{"compound": "GaAs", "system": "zinc-on-gallium substitution, charge state -1", "method": "DFT (r2SCAN)", "remark": "such values missed their lab check; one k-point can split like atoms by about 0.3 eV", "initial-state As 3d BE shift vs. the perfect crystal (avg. of 4 atoms, 2.4 Å from defect center) [eV]": -0.55}